Compound	Case	Theory	Remark	Maximum total electron ionization cross section σ_max [Å²]
gaseous c-C5F10	name: decafluorocyclopentane	binary-encounter-Bethe (BEB) theory on G0W0 levels//ωB97X-D3(BJ)	this method missed its lab check	18.3
gaseous InCl2(OtBu)	name: (tert-butoxo)dichloroindium	binary-encounter-Bethe (BEB) theory on G0W0 levels//ωB97X-D3(BJ)	this method missed its lab check	23.6